First-principles data

formula  symmetry  system  method  defect formation energy [eV]
SnGa2La5  I4/mcm  neutral Ga-on-Sn antisite, 32-site supercell, all Δμ = 0 relative to the elemental phases  r²SCAN  0.96